DFT results

Crystal & System & Theory & Remark & Result \\
\hline
amorphous Si$_3$N$_4$ film surface with NH$_2$ and NH site densities of 4.3 and 4.3 nm⁻², respectively & reaction [C2H4S2]H* + Ru(EtCp)2 → [C2H4S2]Ru(EtCp)* + EtCpH (Ru(EtCp)2 = bis(ethylcyclopentadienyl)ruthenium) at a full inhibitor layer of 1,2-ethanedithiol (bound by ethanedithiol + NH2* → C2H5S2* + NH3; 3.4 per nm²), supercell area of 1.16 nm² & optB88-vdW//r²SCAN+rVV10 & not checked against measurements; crowded by its periodic images; its edge-sharing tetrahedra may be unusually reactive; one patch of a glass that a learned potential made; the reference layer relaxed to a lower form; the slab has a lower form & transition-state energy relative to the adsorbed state 1.57 eV \\
clean (100) surface of TiN & reaction [C6H5N]H* + AlH3(NMe3) → [C6H5N]AlH2(NMe3)* + H2 (AlH3(NMe3) = trihydrido(trimethylamine)aluminium) at a full inhibitor layer of aniline (bound by aniline → C6H6N* + ½ H2; 4.5 per nm²), supercell area of 1.78 nm² & r²SCAN+rVV10 & not checked against measurements; its electronic state is in doubt & transition-state energy relative to the adsorbed state 2.12 eV \\
amorphous SiO2 with 4.1 OH per nm² & reaction C6H6O3P* + H* → C6H6 + HO3P* at a full inhibitor layer of phenylphosphonic acid (bound by PhPO3H2 + OH* → PC6H6O3* + H2O; 3.4 per nm²), 1.45 nm² cell & rev-vdW-DF2//r²SCAN+rVV10 & r2SCAN+rVV10 missed its lab check on layers' densities and losses; one patch of a glass that a learned potential made; other bonds change too; the slab has a lower form & E$_a$ 3.03 eV; largest barrier from a minimum on the path itself 3.09 eV; energy of reaction to the adsorbed products 0.12 eV; reaction energy with products at infinite separation 0.52 eV; energy cost of desorbing the volatile by-product 0.41 eV \\
clean Cu(111) surface & reaction C8H18O3P* + H2O → OctPO3H2 + OH* at a full inhibitor layer of octylphosphonic acid (bound by OctPO3H2 → PC8H18O3* + ½ H2; 5.4 per nm²), supercell area of 1.48 nm² & RPBE//r²SCAN+rVV10 & r2SCAN+rVV10 missed its lab check on layers' densities and losses; a higher saddle may lie on the way; an unconfirmed saddle; includes a rearrangement of the surface; other bonds change too & transition-state energy relative to the adsorbed state 0.40 eV \\
amorphous HfO$_2$ surface bearing 6.7 OH groups per nm² & reaction Si(nPr)Cl3 → Si(nPr)Cl2* + Cl* (Si(nPr)Cl3 = trichloro(propyl)silane), supercell area of 1.19 nm² & optB88-vdW//r²SCAN+rVV10 & r2SCAN+rVV10 missed its lab check on barriers; a lower path may exist; includes a rearrangement of the surface; one patch of a glass that a learned potential made; other bonds change too & transition-state energy relative to the adsorbed state 0.41 eV \\
clean Ru(0001) surface & reaction C2H5S* + H2 → C2H6S + H* at a full inhibitor layer of diethyl sulfide (bound by Et2S → C2H5S* + C2H5*; 2.5 per nm²), supercell area of 1.57 nm² & r²SCAN+rVV10 & this method missed its lab check on layers' densities and losses; a bond of the adsorbed molecule is much longer than in the gas; the reference surface relaxed to a lower form & transition-state energy relative to the adsorbed state 1.42 eV \\